P on Al's site in wurtzite AlN (P63mc) (charge -2, P relaxed off the site, no free-carrier scattering, 1e20 defects/cm³, averaged over directions) was studied in HSE06 (partly with r2SCAN force constants) + T-matrix and Boltzmann transport (remark: the same calculation in r2SCAN missed its lab check on dopants that give free carriers; the defect's scattering is probably a little low), where its reduction of the lattice thermal conductivity at 300 K equals 71 % and its added thermal resistivity at 300 K equals 7.4 m K/kW.
Within HSE06 (partly with r2SCAN force constants) + T-matrix and Boltzmann transport, interstitial H in cubic BAs (F-43m) (charge -1, no free-carrier scattering, 1e20 defects/cm³) (remark: the same calculation in r2SCAN missed its lab check on dopants that give free carriers; from a small supercell, whose images affect the defect strongly) is found to have a reduction of the lattice thermal conductivity at 300 K of 87 % and an added thermal resistivity at 300 K of 4.3 m K/kW.
Within HSE06 (partly with r2SCAN force constants) + T-matrix and Boltzmann transport, B on In's site in zinc-blende InAs (F-43m) (neutral, 1e20 defects/cm³) (remark: the same calculation in r2SCAN missed its lab check) is found to have a reduction of the lattice thermal conductivity at 300 K of 38 % and an added thermal resistivity at 300 K of 22 m K/kW.
A Li-on-In substitution in zinc-blende InP (F-43m, cubic) (1E20 defects/cc, defect charge -2, free-carrier scattering off) was studied in PBEsol (partly with r2SCAN force constants) + T-matrix and Boltzmann transport (remark: the same calculation in r2SCAN missed its lab check on dopants that give free carriers; the defect's scattering is probably a little low; the change in the bonds probably reaches beyond the atoms calculated), where its reduction of the lattice thermal conductivity at 300 K equals 63 % and its added thermal resistivity at 300 K equals 33 m K/kW.
Ni in an interstitial position in zinc-blende BP (charge q = 0, n_def = 1×10²⁰ cm⁻³) was studied in PBEsol (partly with r2SCAN force constants) + T-matrix and Boltzmann transport (remark: the same calculation in r2SCAN missed its lab check), where its reduction of the lattice thermal conductivity at 300 K equals 58 % and its added thermal resistivity at 300 K equals 2.8 m K/kW.
P in an interstitial position in alpha-Al2O3 (+3 charge state, 1 × 10²⁰ defects per cm³, excluding scattering by free carriers, isotropic average) was studied in HSE06 (partly with r2SCAN force constants) + T-matrix and Boltzmann transport (remark: the same calculation in r2SCAN missed its lab check on dopants that give free carriers; the defect's scattering is probably a little low), where its reduction of the lattice thermal conductivity at 300 K equals 30 % and its added thermal resistivity at 300 K equals 12 m K/kW.
An Ir-on-Si substitution in 4H-SiC (polytype 4H, site Si_h, q = +1, N_def = 1E20 cm^-3, carrier scattering excluded, direction-averaged) was studied in HSE06 (partly with r2SCAN force constants) + T-matrix and Boltzmann transport (remark: the same calculation in r2SCAN missed its lab check on dopants that give free carriers; the defect's scattering is probably a little low; from a small supercell, whose images affect the defect strongly), where its reduction of the lattice thermal conductivity at 300 K equals 69 % and its added thermal resistivity at 300 K equals 4.8 m K/kW.
Cd on C's site in C (Fd-3m) (charge -2, no free-carrier scattering, 1e20 defects/cm³) was studied in PBEsol (partly with r2SCAN force constants) + T-matrix and Boltzmann transport (remark: the same calculation in r2SCAN missed its lab check on dopants that give free carriers; from a small supercell, whose images affect the defect strongly), where its reduction of the lattice thermal conductivity at 300 K equals 80 % and its added thermal resistivity at 300 K equals 1.7 m K/kW.
Within r2SCAN + T-matrix and Boltzmann transport, a substitutional Er impurity in diamond cubic Si (off-centre Er configuration, q = +1, n_def = 1 × 10^20 cm^-3, phonon–electron scattering omitted) (remark: this method missed its lab check on dopants that give free carriers; rough, as its electronic state depends on the k-points; sensitive to a small gap between the defect's levels) is found to have a reduction of the lattice thermal conductivity at 300 K of 73 % and an added thermal resistivity at 300 K of 16 m K/kW.
Within PBEsol (partly with r2SCAN force constants) + T-matrix and Boltzmann transport, O in an interstitial position in c-BN (q = +1, S = 1/2, n_def = 1 × 10²⁰ cm⁻³, no scattering by free electrons or holes) (remark: the same calculation in r2SCAN missed its lab check on dopants that give free carriers; the defect's scattering is probably a little low; leaves out scattering by the defect's spin or reorientation; from a small supercell, whose images affect the defect strongly) is found to have a reduction of the lattice thermal conductivity at 300 K of 48 % and an added thermal resistivity at 300 K of 1.1 m K/kW.
C on Ga's site in beta-Ga2O3 (C2/m) (tetrahedral Ga site, charge +1, C relaxed off the site, no free-carrier scattering, 1e20 defects/cm³, averaged over directions) was studied in r2SCAN + T-matrix and Boltzmann transport (remark: this method missed its lab check on dopants that give free carriers; the defect's scattering is probably a little low; probably a little high, from the phonon mesh), where its reduction of the lattice thermal conductivity at 300 K equals 19 % and its added thermal resistivity at 300 K equals 13 m K/kW.
Within HSE06 (partly with r2SCAN force constants) + T-matrix and Boltzmann transport, Zn in an interstitial position in zinc-blende Ge0.5Si0.5 (ordered host, 1×10²⁰ defects per cm³ in charge state 0) (remark: the same calculation in r2SCAN missed its lab check; from a small supercell, whose images affect the defect strongly; the real, disordered material conducts heat much less well) is found to have a reduction of the lattice thermal conductivity at 300 K of 61 % and an added thermal resistivity at 300 K of 12 m K/kW.
Cu on In's site in bixbyite In2O3 (Ia-3) (S6-symmetric In site, neutral, 2 unpaired electrons, 1e20 defects/cm³) was studied in HSE06 (partly with r2SCAN force constants) + T-matrix and Boltzmann transport (remark: the same calculation in r2SCAN missed its lab check; leaves out scattering by the defect's spin or reorientation), where its reduction of the lattice thermal conductivity at 300 K equals 3.7 % and its added thermal resistivity at 300 K equals 3.0 m K/kW.
A Si-on-Be substitution in wurtzite BeO (P63mc, hexagonal) (defect charge q = 0, n_def = 1 × 10^20 cm^-3, orientation-averaged) was studied in PBEsol (partly with r2SCAN force constants) + T-matrix and Boltzmann transport (remark: the same calculation in r2SCAN missed its lab check; rough, as a distortion around the defect is nearly unstable), where its reduction of the lattice thermal conductivity at 300 K equals 67 % and its added thermal resistivity at 300 K equals 5.5 m K/kW.
Within r2SCAN + T-matrix and Boltzmann transport, an O-on-As substitution in zinc-blende GaAs (off-centre O configuration, q = -1, n_def = 1 × 10^20 cm^-3, phonon–electron scattering omitted) (remark: this method missed its lab check on dopants that give free carriers; the defect's scattering is probably a little low; rough, as a distortion around the defect is nearly unstable) is found to have a reduction of the lattice thermal conductivity at 300 K of 66 % and an added thermal resistivity at 300 K of 46 m K/kW.
H in an interstitial position in monoclinic HfO2 (+1 charge state, 1 × 10²⁰ defects per cm³, excluding scattering by free carriers, isotropic average) was studied in r2SCAN + T-matrix and Boltzmann transport (remark: this method missed its lab check on dopants that give free carriers; the defect's scattering is probably a little low; the host's anharmonic force constants fit less well than usual), where its reduction of the lattice thermal conductivity at 300 K equals 4.5 % and its added thermal resistivity at 300 K equals 3.6 m K/kW.
A Se-on-O substitution in Ga1 In1 O4 Zn1 (R3m, rhombohedral) (1×10^20 uncharged defects per cm³ at O positions with 1 Ga and 3 Zn in the first shell, ordered lattice, mean over all directions) was studied in r2SCAN + T-matrix and Boltzmann transport (remark: this method missed its lab check; the real, disordered material conducts heat much less well; probably a little high, from the phonon mesh), where its reduction of the lattice thermal conductivity at 300 K equals 22 % and its added thermal resistivity at 300 K equals 11 m K/kW.
Within HSE06 (partly with r2SCAN force constants) + T-matrix and Boltzmann transport, H in an interstitial position in zinc-blende AlP (1E20 defects/cc, defect charge +1, free-carrier scattering off) (remark: the same calculation in r2SCAN missed its lab check on dopants that give free carriers; the defect's scattering is probably a little low; rough, as an atom is too loosely held to be harmonic) is found to have a reduction of the lattice thermal conductivity at 300 K of 59 % and an added thermal resistivity at 300 K of 14 m K/kW.
Within HSE06 (partly with r2SCAN force constants) + T-matrix and Boltzmann transport, a La-on-Ga substitution in zinc-blende GaP (F-43m, cubic) (charge q = 0, n_def = 1×10²⁰ cm⁻³) (remark: the same calculation in r2SCAN missed its lab check; from a small supercell, whose images affect the defect strongly) is found to have a reduction of the lattice thermal conductivity at 300 K of 74 % and an added thermal resistivity at 300 K of 25 m K/kW.
Within r2SCAN + T-matrix and Boltzmann transport, a C-on-Al substitution in zinc-blende AlAs (charge 0, 1 unpaired e⁻, defect conc. 1E20/cm³) (remark: this method missed its lab check; leaves out scattering by the defect's spin or reorientation; the change in the bonds probably reaches beyond the atoms calculated) is found to have a reduction of the lattice thermal conductivity at 300 K of 48 % and an added thermal resistivity at 300 K of 9.1 m K/kW.
A Co-on-Ga substitution in wurtzite GaN (isotropic average, defect density 1e20 cm-3, -1 charge state, 3 unpaired spins, electron-phonon scattering not included) was studied in r2SCAN + T-matrix and Boltzmann transport (remark: this method missed its lab check on dopants that give free carriers; the defect's scattering is probably a little low; leaves out scattering by the defect's spin or reorientation), where its reduction of the lattice thermal conductivity at 300 K equals 21 % and its added thermal resistivity at 300 K equals 1.1 m K/kW.
An In-on-Zr substitution in monoclinic ZrO2 (P21/c, monoclinic) (-1 charge state, 1 × 10²⁰ defects per cm³, excluding scattering by free carriers, isotropic average) was studied in HSE06 (partly with r2SCAN force constants) + T-matrix and Boltzmann transport (remark: the same calculation in r2SCAN missed its lab check on dopants that give free carriers; the defect's scattering is probably a little low; the host's anharmonic force constants fit less well than usual), where its reduction of the lattice thermal conductivity at 300 K equals 6.6 % and its added thermal resistivity at 300 K equals 6.3 m K/kW.
A substitutional Re impurity in diamond-cubic Ge (Fd-3m, cubic) (1E20 defects/cc, defect charge -1, free-carrier scattering off) was studied in r2SCAN + T-matrix and Boltzmann transport (remark: this method missed its lab check on dopants that give free carriers), where its reduction of the lattice thermal conductivity at 300 K equals 35 % and its added thermal resistivity at 300 K equals 9.1 m K/kW.
A P-on-Si substitution in β-Si3N4 (P63/m, hexagonal) (charge state -1, off-site P (interstitial–vacancy-like), free-carrier scattering neglected, defect concentration 1×10²⁰ cm⁻³, directionally averaged) was studied in r2SCAN + T-matrix and Boltzmann transport (remark: this method missed its lab check on dopants that give free carriers; the defect's scattering is probably a little low; this method makes the pure crystal's conductivity far too high; a defect's relative effect may be much too large), where its reduction of the lattice thermal conductivity at 300 K equals 44 %.